Simulation summary

DFT-r2SCAN run on amorphous InGaZnO4 of low density (5.24 g/cm³), O atom (bonded to 2 Ga and 1 Zn; 3.48 Å from the defect) at an O vacancy (charge +2; the missing O was bonded to 1 In, 1 Ga and 1 Zn; nearest metals Zn at 1.8 Å, In at 2.3 Å, Ga at 2.5 Å, Ga at 3.5 Å and In at 4.0 Å) (remark: such values missed their lab check; a learned potential made the glass; includes a lasting rearrangement of the glass) finished: nuclear quadrupole coupling constant C_Q of ¹⁷O = 5.31 MHz, electric field gradient asymmetry parameter = 0.04
r2SCAN+rVV10 run on P21/c ZrO2 with N and Cl substituting for 1.56% and 1.56% of the anions respectively, no applied stress or strain, modeled with a Zr32O62NCl cell finished: effective coordination number around Cl = 3.2, average first-shell bond length of Cl = 2.519 Å